Calculated properties

[r²SCAN] Ba2Fe2OS2F2 (I4/mmm): electron density-of-states effective mass = 16 m0, 300 K effective density of conduction-band states NC = 1.6e+21 cm⁻³, energy of the next same-spin conduction band above the lowest conduction band = 0.57 eV, effective mass of a hole (m*h) = 5.9 m0, hole density-of-states effective mass = 6.9 m0, Nv at 300 K = 4.5e+20 cm⁻³
[r²SCAN] monoclinic ordered TiGe0.75Si0.25 (P21/m, no. 11): optical dielectric constant (real part, 633 nm) = 1.6, absorptive part ε2 of the complex permittivity for 633 nm light = 18
[r²SCAN+rVV10] monoclinic Cs3Ba2PaS6 (C2/m, no. 12): occupied Pa 5f band center relative to the valence band maximum = -0.62 eV, number of 3p electrons per sulfur atom in filled states = 5.0, occupied S 3p band center relative to the valence band maximum = -0.98 eV
[r²SCAN] triclinic K7Ag3O8 (P1, no. 1): nearest-neighbour Ag–O distance = 1.97 Å, nearest-neighbour K–O distance = 2.49 Å
[r²SCAN] Y2WCrSi2C (Cm): μ_W = -0.10 μB, μ_Cr = 0.96 μB, μ_C = -0.06 μB
[r²SCAN] tetragonal Sc2MnCuC (P4/mmm, no. 123): heat of formation = -0.37 eV/atom
[r²SCAN] orthorhombic Cu3VTe2S2 (Cmm2, no. 35): me* along a = 1.3 m0, b-axis electron effective mass = 2.1 m0, conduction-band effective mass along c = 3.2 m0
[r²SCAN+rVV10 shifted to the HSE06 gap] NaPbInCl6 (P-31c): direct absorption onset at α = 1 μm⁻¹ = 4.26 eV, computed excess of the optical onset over the energy gap = 0.20 eV, direct absorption onset at α = 10 μm⁻¹ = 4.32 eV, α_direct at λ = 589 nm = 0.00 per μm, limiting efficiency of a 0.5-micrometre-thick solar cell based on the direct absorption spectrum = 0.0 %
[r²SCAN] monoclinic Pd4Cu3Ge2 (C2/m, no. 12): ωp = 5.95 eV, √⟨v_F²⟩ = 8.22 ×10⁵ m/s, resistivity–mean free path product (ρλ) = 11.9 ×10⁻¹⁶ Ω m², minimum plasma energy ħω_p = 4.35 eV, highest plasma frequency ωp in any direction = 7.20 eV, electrical resistivity times electron mean free path (ρ·λ) for transport along the best axis = 8.38 ×10⁻¹⁶ Ω m²
[r²SCAN shifted to the HSE06 gap] rhombohedral BaSiF6 (R-3m, no. 166): real part of the refractive index at 589 nm with the electric field perpendicular to c = 1.46, RI at 589 nm (along c) = 1.45
[r²SCAN] tetragonal Cu2AuSiSe4 (I-42m, no. 121): nearest-neighbour Si–Se distance = 2.30 Å, nearest-neighbour Cu–Se distance = 2.40 Å, nearest-neighbour Au–Se distance = 2.59 Å
[r²SCAN] rhombohedral ZrCu4ZnAl2 (R-3m, no. 166): nearest-neighbour Cu–Zn distance = 2.43 Å, nearest-neighbour Cu–Al distance = 2.46 Å, nearest-neighbour Zr–Cu distance = 2.75 Å
[r²SCAN+rVV10 shifted to the HSE06 gap] orthorhombic K4HCl3 (Cmmm, no. 65): refractive index na at 589 nm = 1.57, refractive index n along [010] at λ = 589 nm = 1.57, RI at 589 nm (along c) = 1.58
[r²SCAN] monoclinic Y4MnS7 (Cm, no. 8): Vzz(Mn) = -1.80 ×10²¹ V/m², asymmetry parameter of the electric field gradient at Mn = 0.26, Mn quadrupolar coupling magnitude = 14.3 MHz, position of the highest-frequency peak in the manganese NQR spectrum = 4.25 MHz
[r²SCAN] tetragonal CaLaB12 (P4/mmm, no. 123): number of 5d electrons per lanthanum atom in filled states = 1.6, La 5d-band center vs. EF (occupied states) = -4.76 eV, number of 4f electrons per lanthanum atom in filled states = 0.2, La 4f-band center vs. EF (occupied states) = -3.05 eV, number of 2p electrons per boron atom in filled states = 2.5, B 2p-band center vs. EF (occupied states) = -5.53 eV
[r²SCAN] tetragonal ScZrFeCo (P4mm, no. 99): μ_Sc = -0.05 μB, μ_Zr = -0.10 μB, μ_Fe = 1.47 μB, μ_Co = -1.29 μB
[r²SCAN] hexagonal Hf4GeC2S (P-6m2, no. 187): C11 = 307 GPa, C12 = 83.5 GPa, C13 = 109 GPa, C33 = 324 GPa, C44 = 134 GPa
[HSE06] cubic Cr3B7O13Br (F-43c, no. 219): computed electronic band gap = 4.34 eV
[r²SCAN] Ca2Au4SnGe3 (P-4m2): nearest-neighbour Au–Ge distance = 2.46 Å, nearest-neighbour Au–Sn distance = 2.75 Å, nearest-neighbour Ca–Ge distance = 3.30 Å
[r²SCAN] orthorhombic Ti3Cu2In2 (Cmmm, no. 65): average Bader volume per Ti atom = 12.6 Å³, average Bader volume per Cu atom = 16.0 Å³, average Bader volume per In atom = 23.8 Å³
[r²SCAN] HfZrAu6 (Pmm2): number of 5d electrons per hafnium atom in filled states = 3.1, Hf 5d-band center vs. EF (occupied states) = -3.28 eV, number of 4d electrons per zirconium atom in filled states = 3.1, Zr 4d-band center vs. EF (occupied states) = -3.04 eV, number of 5d electrons per gold atom in filled states = 9.6, Au 5d-band center vs. EF (occupied states) = -5.10 eV
[r²SCAN] monoclinic Y2Cr4Zn3C3 (C2/c, no. 15): ωp = 0.93 eV, √⟨v_F²⟩ = 1.19 ×10⁵ m/s, resistivity–mean free path product (ρλ) = 74.2 ×10⁻¹⁶ Ω m², minimum plasma energy ħω_p = 0.82 eV, highest plasma frequency ωp in any direction = 1.01 eV, electrical resistivity times electron mean free path (ρ·λ) for transport along the best axis = 64.5 ×10⁻¹⁶ Ω m²
[r²SCAN] Ni6CuAl5 (Immm): B0 = 179 GPa
[r²SCAN] monoclinic La3Ru2Cu4 (C2/m, no. 12): optical dielectric constant (real part, 633 nm) = -1.2, absorptive part ε2 of the complex permittivity for 633 nm light = 28
[r²SCAN] cubic Mn2FeCo (F-43m, no. 216): average Bader charge of Mn = 0.26 e, average Bader charge of Fe = -0.05 e, average Bader charge of Co = -0.47 e
[r²SCAN+rVV10] orthorhombic LaYC (Pmmn, no. 59): L* value = 70, a* value = 1, b* coordinate in CIELAB colour space = -1, C* = 2
[r²SCAN+rVV10 shifted to the HSE06 gap] trigonal Ta3SeI3Br4 (P3m1, no. 156): computed excess of the optical onset over the energy gap = 0.00 eV, direct absorption onset at α = 10 μm⁻¹ = 1.77 eV, α_direct at λ = 589 nm = 1.6 per μm, limiting efficiency of a 0.5-micrometre-thick solar cell based on the direct absorption spectrum = 31.5 %
[r²SCAN+rVV10] tetragonal Cu2TaS4 (P-42m, no. 111): ε2^inter(0.5 eV) = 8.2, ε2^inter(0.75 eV) = 4.6, ε2^inter(1 eV) = 1.7, ε2^inter(1.25 eV) = 1.2, ε2^inter(1.5 eV) = 2.0, ε2^inter(2 eV) = 1.8
[r²SCAN] monoclinic Au8ZnAl2 (C2/m, no. 12): average Bader volume per Au atom = 20.7 Å³, average Bader volume per Zn atom = 13.2 Å³, average Bader volume per Al atom = 6.0 Å³
[r²SCAN] monoclinic Sr3Pt4Ga7 (C2/m, no. 12): number of 5d electrons per platinum atom in filled states = 9.1, Pt 5d-band center vs. EF (occupied states) = -3.42 eV, number of 4s electrons per gallium atom in filled states = 1.3, Ga 4s-band center vs. EF (occupied states) = -6.29 eV, number of 4p electrons per gallium atom in filled states = 2.2, Ga 4p-band center vs. EF (occupied states) = -3.17 eV
[r²SCAN] tetragonal ordered LaRh2Ge0.5Si1.5 (P-4m2, no. 115): Vzz(La) = 5.51 ×10²¹ V/m², asymmetry parameter of the electric field gradient at La = 0.19, La quadrupolar coupling magnitude = 27.4 MHz, position of the highest-frequency peak in the lanthanum NQR spectrum = 5.86 MHz, Vzz(Ge) = -8.34 ×10²¹ V/m², asymmetry parameter of the electric field gradient at Ge = 0.00
[r²SCAN] Sr3SnGe3 (Cmcm): σ_abs/V for a small spherical nanoparticle in water at λ = 400–700 nm = 13 μm²/μm³, σ_abs/V for a small spherical nanoparticle in water at λ = 700–1350 nm = 5.4 μm²/μm³